{"compound": "monoclinic hafnium oxide", "space_group": "P21/c, #14", "system": "Se incorporated on the O sublattice, O site in a shell of 3 Hf, mean radius 2.08 Å, charge states +2 and +1 with net moments of 0 μB and 1 μB respectively", "method": "HSE06 + one-dimensional multiphonon theory", "remark": "it has rearranged away from the named sites; one charge is never the lowest (negative U); from an extrapolated curve; other routes probably dominate; depends on where the coupling is taken; such values missed their lab check badly, and real capture can be far faster", "direct multiphonon capture cross-section at 300 K (electron capture at charge +2) [cm²]": 2.6e-16, "direct multiphonon capture cross-section at 150 K (electron capture at charge +2) [cm²]": 1.4e-16, "direct multiphonon capture cross-section at 450 K (electron capture at charge +2) [cm²]": 4.8e-16, "direct multiphonon capture coefficient at 300 K (electron capture at charge +2) [cm³/s]": 2.4e-09, "activation energy of the capture cross-section near 300 K (electron capture at charge +2) [eV]": 0.04}